monoclinic Pt₂Se (space group P2₁/m, no. 11) was studied in r2SCAN+rVV10, where its heat of formation equals -0.18 eV/atom.
Nd2TiVO6 (space group P4/mnc) was studied in DFT-r2SCAN, where its heat of formation equals -3.33 eV/atom.
triclinic Hf₂ON₂ (space group P1, no. 1) was studied in DFT-HSE06, where its heat of formation equals -2.32 eV/atom.
tetragonal Ag₃Cl₂F (space group I4/mmm, no. 139) was studied in DFT-r2SCAN, where its heat of formation equals -0.80 eV/atom.
tetragonal BaGeAs₂ (space group I4̄2d, no. 122) was studied in DFT-r2SCAN, where its heat of formation equals -0.71 eV/atom.
Within LAK, hexagonal CaLiP (space group P6̄2m, no. 189) is found to have a heat of formation of -1.14 eV/atom.
Within DFT-r2SCAN, orthorhombic Nb₉RuBa₆O₃₀ (space group Cmm2, no. 35) is found to have a heat of formation of -3.00 eV/atom.
ScW2N5 (space group Cm) was studied in DFT-r2SCAN, where its heat of formation equals -0.91 eV/atom.
Within r2SCAN+rVV10, VCoSb (space group F-43m) is found to have a heat of formation of -0.19 eV/atom.
Within r2SCAN+rVV10, trigonal PtY₂P₂S (space group P3̄, no. 147) is found to have a heat of formation of -1.49 eV/atom.
monoclinic ZrMg₂O₄ (space group C2/c, no. 15) was studied in DFT-r2SCAN, where its heat of formation equals -3.25 eV/atom.
Within DFT-r2SCAN, monoclinic ZrRh₂O₅ (space group C2/c, no. 15) is found to have a heat of formation of -1.83 eV/atom.
Within DFT-r2SCAN, monoclinic GeNbO (space group P2₁/c, no. 14) is found to have a heat of formation of -1.48 eV/atom.
Within DFT-r2SCAN, PbBi2MgO8 (space group P2) is found to have a heat of formation of -1.26 eV/atom.
Within r2SCAN+rVV10, monoclinic TiMg₃Se₅ (space group P2₁/m, no. 11) is found to have a heat of formation of -1.39 eV/atom.
Within r2SCAN+rVV10, orthorhombic Bi₄Pd₃Rh₂ (space group Cmcm, no. 63) is found to have a heat of formation of -0.24 eV/atom.
Within r2SCAN+rVV10, triclinic MoSe₄ (space group P1̄, no. 2) is found to have a heat of formation of -0.42 eV/atom.
monoclinic RuBiO₄ (space group C2/c, no. 15) was studied in DFT-HSE06, where its heat of formation equals -1.01 eV/atom.
Within DFT-r2SCAN, tetragonal Be₃NiO (space group P4̄m2, no. 115) is found to have a heat of formation of -1.13 eV/atom.
Within r2SCAN+rVV10, monoclinic Ge₃Sb₄ (space group P2/m, no. 10) (treated as non-magnetic) is found to have a heat of formation of 0.05 eV/atom.
tetragonal Mo₃Ge₂ (space group I4/mcm, no. 140) was studied in DFT-r2SCAN, where its heat of formation equals -0.07 eV/atom.
Within DFT-r2SCAN, tetragonal PtZnO₂ (space group P4₂/m, no. 84) is found to have a heat of formation of -0.95 eV/atom.
Within DFT-HSE06, rhombohedral TiKS₂ (space group R3̄m, no. 166) is found to have a heat of formation of -1.56 eV/atom.
Within r2SCAN+rVV10, hexagonal CrMgCuTe₃ (space group P6₃mc, no. 186) is found to have a heat of formation of -0.42 eV/atom.